Calculated properties

VHfSSe₃ (P3m1), ε_[112̄0] = +1%, uniaxial; PBE+D3(BJ); total magnetic moment per atom: 0.17 Bohr magnetons per atom
Ta-Au-Pd compound Ta₂AuPd (Pmmm); WC; formation energy per atom: -0.19 eV/atom
Na₃CuO₃ (sodium copper oxide) (P4₂/mnm), ε_biax = +1.5% in the (110) plane; B3LYP; computed smallest direct gap: 3.001 eV
InGa₄AlN₆ (indium gallium aluminum nitride) (Cm); LDA; formation energy per atom: -0.83 eV/atom
Pb4S3Se (Cmmm), +3% biaxial strain in the (001) plane; HSE06; computed energy band gap: 0.77 eV
Co4HfZrSi4 (C2/m), -0.8% biaxial strain in the (001) plane; PET-OMat-S (machine-learned potential); mean atomic volume: 13.3 Å3/atom
diamond-cubic germanium; PBE; B0: 59 GPa [lab value: bulk modulus = 75 GPa (diamond, single crystal, adiabatic)]
ordered W₀.₇₅Mo₀.₂₅SeTe (P3m1), -3% equibiaxial strain in (0001), other strain components zero; rev-vdW-DF2; average nearest-neighbor distance: 2.606 Å; shortest Se–X distance (X in the first shell): 2.526 Å; distance from selenium to the furthest atom in its first coordination sphere: 2.541 Å
ordered Sr₀.₅Ca₀.₅HfO₃ (P4/mmm); PBE; mean atomic volume: 14.0 Å3/atom
Li-Co-Sn compound LiCo₂Sn (Fm3̄m); BLYP (remark: without LO-TO splitting); highest optical phonon frequency at Γ: 376 cm-1
ordered Sr₀.₅Ca₀.₅RuO₃ (I4̄2m); WC; electronic DOS in a window of about ±0.2 eV centered on the Fermi energy: 0.574 states/eV per atom; near-EF spin polarization: -20.41 %; largest on-site spin moment: 0.827 μB
germanium nitride (P31c), ε_biax = +0.5% in the (0001) plane; LDA; strain energy: 0.633 meV per atom; mean biaxial stress (tension positive): 1.837 GPa